La2Ni4P3 (I-4m2), neutral La vacancy, 36-atom cell; r²SCAN+SOC; density of states within about 0.4 eV of the Fermi energy: 0.518 states/eV per atom
orthorhombic CaY<sub>2</sub>Au<sub>2</sub>AgIn<sub>3</sub> (Imm2, no. 44); DFT-PBEsol; density of states within about 0.4 eV of the Fermi energy: 0.443 states/eV per atom
MnP-type PdSi (Pnma, no. 62), substitutional germanium on the silicon site (Ge<sub>Si</sub>), 1 in 16; r²SCAN-L; density of states within about 0.4 eV of the Fermi energy: 0.283 states/eV per atom
tetragonal Ba<sub>2</sub>TaO<sub>4</sub> (I4/mmm, no. 139), neutral vacant oxygen site (Va<sub>O</sub>) (next to 1 Ta), 35-atom cell; DFT-HSE06; density of states within about 0.4 eV of the Fermi energy: 0.284 states/eV per atom
orthorhombic GeSiC<sub>3</sub> (Imm2, no. 44), substitutional gallium on the carbon site (Ga<sub>C</sub>) (next to 3 C), 1 in 30; DFT (LDA); density of states within about 0.4 eV of the Fermi energy: 0.090 states/eV per atom
rhombohedral HfZr<sub>3</sub>MoC<sub>5</sub> (R3m, no. 160), substitutional oxygen on the carbon site (O<sub>C</sub>) (site 3 of 5), 1 in 15; DFT-PBEsol; density of states within about 0.4 eV of the Fermi energy: 0.257 states/eV per atom
tetragonal ScFeCo<sub>2</sub>C (P4/mmm, no. 123), neutral vacant carbon site (Va<sub>C</sub>), 30-atom cell; DFT-r2SCAN (remark: doubtful); density of states within about 0.4 eV of the Fermi energy: 0.565 states/eV per atom; DOS spin polarization near E<sub>F</sub>: -20.78 %; net magnetic moment of the simulation cell (spin only): 17.33 μ_B; largest on-site spin moment: 2.737 μ_B
tetragonal ordered Hf<sub>0.75</sub>Zr<sub>0.25</sub>C (P4/mmm, no. 123), neutral interstitial hydrogen atom (H<sub>i</sub>), 32-atom cell; DFT-r2SCAN; density of states within about 0.4 eV of the Fermi energy: 0.128 states/eV per atom
orthorhombic BaRhCuSn<sub>2</sub> (F222, no. 22); DFT-r2SCAN; density of states within about 0.4 eV of the Fermi energy: 0.645 states/eV per atom
hexagonal MnNi<sub>6</sub>Zn (P-6m2, no. 187), neutral antisite manganese on the nickel sublattice (Mn<sub>Ni</sub>) (site 1 of 2), 24-atom cell; DFT-r2SCAN; density of states within about 0.4 eV of the Fermi energy: 0.682 states/eV per atom; DOS spin polarization near E<sub>F</sub>: -43.35 %; net magnetic moment of the simulation cell (spin only): 24 μ_B; largest on-site spin moment: 3.633 μ_B
tetragonal MnFeCo<sub>2</sub>Ni<sub>4</sub> (P4/mmm, no. 123), substitutional silver on the cobalt site (Ag<sub>Co</sub>) (next to 4 Mn and 8 Ni), 1 in 8; DFT-PBEsol; density of states within about 0.4 eV of the Fermi energy: 1.039 states/eV per atom; DOS spin polarization near E<sub>F</sub>: -11.20 %; net magnetic moment of the simulation cell (spin only): 42.47 μ_B; largest on-site spin moment: 2.993 μ_B
U2Ni12P7 (P-6), neutral P vacancy (7-fold site), 42-atom cell; DFT (LDA); density of states within about 0.4 eV of the Fermi energy: 1.063 states/eV per atom; DOS spin polarization near E<sub>F</sub>: 27.98 %; net magnetic moment of the simulation cell (spin only): 7.03 μ_B; largest on-site spin moment: 1.370 μ_B
orthorhombic Pd<sub>14</sub>ZnAs (Amm2, no. 38); DFT-r2SCAN; density of states within about 0.4 eV of the Fermi energy: 1.032 states/eV per atom
tetragonal W<sub>2</sub>Ir<sub>9</sub>Pt (P4/mmm, no. 123), neutral vacant iridium site (Va<sub>Ir</sub>) (site 4 of 4), 48-atom cell; DFT-r2SCAN; density of states within about 0.4 eV of the Fermi energy: 0.644 states/eV per atom
tetragonal U<sub>2</sub>Ru<sub>2</sub>Sn (P4/mbm, no. 127), substitutional lead on the tin site (Pb<sub>Sn</sub>), 1 in 6; LDA+SOC; density of states within about 0.4 eV of the Fermi energy: 1.844 states/eV per atom
cubic MnFe<sub>2</sub>Al (Fm-3m, no. 225), substitutional gold on the aluminum site (Au<sub>Al</sub>), 1 in 8; DFT-r2SCAN (remark: not the ground state); density of states within about 0.4 eV of the Fermi energy: 0.924 states/eV per atom; DOS spin polarization near E<sub>F</sub>: -48.60 %; net magnetic moment of the simulation cell (spin only): 63.93 μ_B; largest on-site spin moment: 2.970 μ_B
MnFe9CoPt (P4mm), Ag substituting for Fe (site 2 of 6), 1 in 18; DFT (LDA); density of states within about 0.4 eV of the Fermi energy: 1.182 states/eV per atom; DOS spin polarization near E<sub>F</sub>: -11.34 %; largest on-site spin moment: 2.645 μ_B
YAg2Si2 (I4/mmm), neutral N interstitial, 25-atom cell; DFT-HSE06; density of states within about 0.4 eV of the Fermi energy: 0.189 states/eV per atom
Mn2Al3Si2 (Cm), neutral Si interstitial, 35-atom cell; DFT (LDA) (remark: doubtful: a label or description may not fit the structure that was computed); density of states within about 0.4 eV of the Fermi energy: 0.345 states/eV per atom; net magnetic moment of the simulation cell (spin only): 0.000 μ_B; largest on-site spin moment: 0.000 μ_B
monoclinic TaPt<sub>2</sub>SSe<sub>5</sub> (Cm, no. 8), neutral vacant selenium site (Va<sub>Se</sub>) (site 1 of 5), 36-atom cell; r²SCAN+rVV10 (remark: doubtful: the average over energy may be far from the value at the Fermi level itself, and can even change the other way); density of states within about 0.4 eV of the Fermi energy: 0.258 states/eV per atom
tetragonal Fe<sub>5</sub>B<sub>2</sub>Si (I4/mcm, no. 140), substitutional aluminum on the boron site (Al<sub>B</sub>), 1 in 8; DFT-r2SCAN; density of states within about 0.4 eV of the Fermi energy: 0.536 states/eV per atom; DOS spin polarization near E<sub>F</sub>: -44.62 %; largest on-site spin moment: 2.623 μ_B
monoclinic Sr<sub>3</sub>Ag<sub>2</sub>Ga<sub>7</sub> (C2/m, no. 12), neutral vacant strontium site (Va<sub>Sr</sub>) (20-fold site), 36-atom cell; DFT-HSE06; density of states within about 0.4 eV of the Fermi energy: 0.318 states/eV per atom
Au5CuBi (P4/mmm), Ag substituting for Bi, 1 in 4; DFT-r2SCAN; density of states within about 0.4 eV of the Fermi energy: 0.322 states/eV per atom
orthorhombic EuSeO<sub>3</sub>Cl (Pnma, no. 62), neutral vacant oxygen site (Va<sub>O</sub>) (2-fold site), 24-atom cell; DFT-r2SCAN; density of states within about 0.4 eV of the Fermi energy: 0.313 states/eV per atom; DOS spin polarization near E<sub>F</sub>: 99.68 %; net magnetic moment of the simulation cell (spin only): 26 μ_B; largest on-site spin moment: 6.293 μ_B
hexagonal ZrAuCu (P-6m2, no. 187); DFT-HSE06; density of states within about 0.4 eV of the Fermi energy: 0.510 states/eV per atom
tetragonal BaZn<sub>3</sub>Al<sub>4</sub> (P4/mmm, no. 123), substitutional silicon on the aluminum site (Si<sub>Al</sub>), 1 in 16; DFT-r2SCAN; density of states within about 0.4 eV of the Fermi energy: 0.310 states/eV per atom
tetragonal MgY<sub>3</sub>Ag<sub>4</sub> (P4/mmm, no. 123), substitutional indium on the silver site (In<sub>Ag</sub>), 1 in 16; r²SCAN+SOC; density of states within about 0.4 eV of the Fermi energy: 0.654 states/eV per atom
trigonal Sr<sub>3</sub>Ta<sub>2</sub>TiO<sub>9</sub> (P-3m1, no. 164), neutral vacant tantalum site (Va<sub>Ta</sub>), 30-atom cell; TM; density of states within about 0.4 eV of the Fermi energy: 0.420 states/eV per atom
tetragonal NbW<sub>6</sub>Mo (P4/mmm, no. 123), substitutional tantalum on the niobium site (Ta<sub>Nb</sub>), 1 in 4; DFT-PBEsol; density of states within about 0.4 eV of the Fermi energy: 0.433 states/eV per atom
tetragonal Zr<sub>2</sub>MnIr<sub>2</sub>NiAl<sub>2</sub> (P-4m2, no. 115); DFT-HSE06; density of states within about 0.4 eV of the Fermi energy: 0.291 states/eV per atom
Ta3Nb2W5 (P2/m), neutral W-on-Ta antisite (next to 1 Nb, 3 Ta and 4 W), 40-atom cell; DFT-PBEsol; density of states within about 0.4 eV of the Fermi energy: 0.710 states/eV per atom
trigonal CaMgZn<sub>2</sub>Al<sub>2</sub> (P-3m1, no. 164); DFT-PBEsol; density of states within about 0.4 eV of the Fermi energy: 0.395 states/eV per atom